Simulation summary

bare Cu2O(111), surface Cu atom (bonded to O, and to O of the adsorbate; 0.5 Å below the adsorbate-free surface's top heavy atom; one of 2 alike) beside reacted 2,2,6,6-tetramethyl-3,5-heptanedione (enol) (split into C11H19O2 (on Cu) and H (on O)), coverage 0.81 per nm²
functional: r2SCAN on r2SCAN+rVV10 geometries
remark: another termination may be more stable; the surface is metastable, as it has a lower form; includes a rearrangement of the slab; other products may be lower
Q<sub>Bader</sub> of Cu (ground state): 0.61 e
Bader charge on Cu in the core-hole state, including the charge of the hole: 1.18 e
initial-state Cu 2p3/2 CLS range over like atoms (max − min): 0.25 eV

IrAl (space group Pm-3m), Cu on Ir's site
functional: DFT (r2SCAN)
Cu Bader charge: -0.73 e
atomic magnetic moment of copper: 0 μB
defect relaxation volume: -1.2 Å3
shortest copper-aluminum distance: 2.54 Å
shortest copper-iridium distance: 3.01 Å